Calculated properties

At the hybrid DFT (HSE06) level, K3NaNb4O12 [Im-3m] (-2.4% biaxial strain in the (111) plane) shows a theoretical smallest direct gap of 2.892 eV.
According to hybrid DFT (HSE06), Fe2Co2Cu5Au3 [Cm, no. 8] has a near-Fermi-level density of states (DOS, window half-width ≈ 0.4 eV) of 0.284 states/eV per atom, a spin polarization near the Fermi level of -21.64 % and a highest spin magnetic moment among all atomic sites of 3.265 μB.
According to DFT (PBEsol), Y4PdAu2Zn [R-3m, no. 166] has a bulk modulus B0 of 90 GPa.
According to DFT (PBEsol), Hf2ZrNi4As4 [I-42m, no. 121] (remark: without LO-TO splitting) has a highest Γ-point phonon frequency of 273 cm-1.
According to DFT (r2SCAN), K2BiSbO4 [C2, no. 5] has a mh* (harmonic average over directions) of 1.593 m₀.
According to AK13, YIn2AlN4 [P4/mmm, no. 123] (remark: doubtful) has an average high-frequency dielectric constant of 8.085 and a direction-averaged n(0) of 2.843.
At the SOGGA level, WRuCoAl9 [R3, no. 146] shows a near-Fermi-level density of states (DOS, window half-width ≈ 0.4 eV) of 0.374 states/eV per atom, a spin polarization near the Fermi level of -36.14 % and a highest spin magnetic moment among all atomic sites of 0.942 μB.
According to DFT (LDA), Heusler-type trimanganese silicide (+1% biaxial strain parallel to (001)) has a near-Fermi-level density of states (DOS, window half-width ≈ 0.2 eV) of 1.222 states/eV per atom, a Fermi velocity averaged over the Fermi surface of 1.720 10⁵ m/s, a spin polarization near the Fermi level of 45.94 %, a highest spin magnetic moment among all atomic sites of 1.622 μB, a magnetocrystalline anisotropy energy E_MCA (positive favors an easy axis) of -0.003 meV atom⁻¹ and a volumetric magnetocrystalline anisotropy Kmc (positive for easy axis, negative for easy plane) of -0.042 MJ/m³. Measurements on unstrained Mn3Si (Heusler type, Fm-3m) find an ordered moment of 2 μB (for Mn, Mn I site, approximate).